Simulation summary

Compound & Symmetry & Theory & Result \\
\hline
Cs$_{2}$MnSiS$_{4}$ & Fddd, #70 & r²SCAN+rVV10 & largest spin moment within a sphere 4.10 μB \\
BaCaMnTe$_{3}$ & Cmcm, #63 & r²SCAN+rVV10 & largest spin moment within a sphere 4.28 μB \\
Ti6InGe & Amm2 & r²SCAN & largest spin moment within a sphere 0.99 μB \\
MoFe$_{2}$Pt$_{5}$ & Pbam, #55 & r²SCAN & largest spin moment within a sphere 3.39 μB; best other order less best altermagnet -14 meV per magnetic atom \\
Sc4CoCu2 & Cmmm & r²SCAN & largest spin moment within a sphere 1.17 μB \\
CuAs$_{2}$O$_{6}$ & C2/c, #15 & r²SCAN+U & largest spin moment within a sphere 0.77 μB \\
La3Co2O9 & Cc & r²SCAN+U & largest spin moment within a sphere 1.35 μB; best other order less best altermagnet -0.8 meV per magnetic atom \\
K$_{3}$AgCo$_{2}$F$_{9}$ & C2/m, #12 & r²SCAN+U & largest spin moment within a sphere 2.54 μB \\